Computed values

Task: estimate the r²SCAN+rVV10 result for a (110)-stacked superlattice of perovskite-structured BaTiO₃ and CaTiO₃ (1/1 superlattice, fully relaxed, space group Amm2) (remark: not checked against measurements; functionals give different forms of the perovskite cell).
Answer: normalised weight w_O at the valence band edge 0.99 and fractional contribution of titanium to the conduction band edge 0.95

Q: What does r²SCAN+rVV10 give for rock-salt MgO with 8 Cd for Mg in 16 formula units (one quasi-random cell, stress-free, space group P1) (remark: not checked against measurements)?
A: The normalised weight w_O at the valence band edge is 0.72, the normalised weight w_Cd at the valence band edge is 0.28, the fractional contribution of cadmium to the conduction band edge is 0.47, the fractional contribution of oxygen to the conduction band edge is 0.43 and the fractional contribution of magnesium to the conduction band edge is 0.10.

Q: What does r²SCAN+rVV10 give for perovskite BaZrO3 with 1 La for Ba and 1 Na for Ba in 8 formula units (lowest arrangement found, stress-free, space group P-4m2) (remark: not checked against measurements)?
A: The normalised weight w_O at the valence band edge is 0.97, the fractional contribution of zirconium to the conduction band edge is 0.85, the fractional contribution of oxygen to the conduction band edge is 0.07 and the fractional contribution of barium to the conduction band edge is 0.05.

Q: What does r²SCAN+rVV10 give for the 8-formula-unit BaTiO₃ perovskite supercell with 1 Cd substituted for Ba (fully relaxed to zero stress, Cm) (remark: not checked against measurements; functionals give different space groups)?
A: The normalised weight w_O at the valence band edge is 0.99 and the fractional contribution of titanium to the conduction band edge is 0.96.

Q: What does r²SCAN+rVV10 give for perovskite-type BaZrO₃ in which 1 Ba are replaced by Bi and 1 Ba by K, per 8 formula units (configuration: lowest-energy found, stress: none, space group: Pm) (remark: not checked against measurements)?
A: The normalised weight w_O at the valence band edge is 0.99, the fractional contribution of zirconium to the conduction band edge is 0.85, the fractional contribution of oxygen to the conduction band edge is 0.08 and the fractional contribution of barium to the conduction band edge is 0.05.

Task: estimate the r²SCAN+rVV10 result for Ruddlesden-Popper Sr5Ti4O13 with 4 Pb for Sr in 2 formula units (lowest arrangement found, stress-free, space group P-1) (remark: not checked against measurements).
Answer: normalised weight w_O at the valence band edge 0.76, normalised weight w_Pb at the valence band edge 0.22, fractional contribution of titanium to the conduction band edge 0.90 and fractional contribution of oxygen to the conduction band edge 0.07

Task: estimate the r²SCAN+rVV10 result for La/Li-substituted SrHfO₃ in the perovskite structure (1 Sr-site La and 1 Sr-site Li per 8 f.u.) (configuration: lowest-energy found, stress: none, space group: Pm) (remark: not checked against measurements).
Answer: normalised weight w_O at the valence band edge 0.94, fractional contribution of hafnium to the conduction band edge 0.80, fractional contribution of strontium to the conduction band edge 0.11 and fractional contribution of oxygen to the conduction band edge 0.06

Task: estimate the r²SCAN+rVV10 result for rutile-structured TiO₂ with Ti-site co-substitution of 2 Y and 1 Mo per 16-f.u. supercell (lowest-energy config. found, stress σ = 0, s.g. P1) (remark: not checked against measurements; the rutile cell is partly reconstructed; the rutile cell can't hold a distortion that may lower it).
Answer: normalised weight w_O at the valence band edge 0.98, fractional contribution of molybdenum to the conduction band edge 0.43, fractional contribution of titanium to the conduction band edge 0.38 and fractional contribution of oxygen to the conduction band edge 0.18

Task: estimate the r²SCAN+rVV10 result for MgO:Cd (rock salt, 2 Cd_Mg in 16 f.u.) (one quasi-random cell, stress-free, space group Fmmm) (remark: not checked against measurements).
Answer: normalised weight w_O at the valence band edge 0.84, normalised weight w_Cd at the valence band edge 0.13, fractional contribution of oxygen to the conduction band edge 0.48, fractional contribution of cadmium to the conduction band edge 0.26 and fractional contribution of magnesium to the conduction band edge 0.25

Task: estimate the r²SCAN+rVV10 result for perovskite (SrZrO₃)_8 containing 1 Zr-site Al and 1 O-site F (lowest-energy config. found, stress σ = 0, s.g. P1) (remark: not checked against measurements).
Answer: normalised weight w_O at the valence band edge 0.95, fractional contribution of zirconium to the conduction band edge 0.85, fractional contribution of strontium to the conduction band edge 0.08 and fractional contribution of oxygen to the conduction band edge 0.07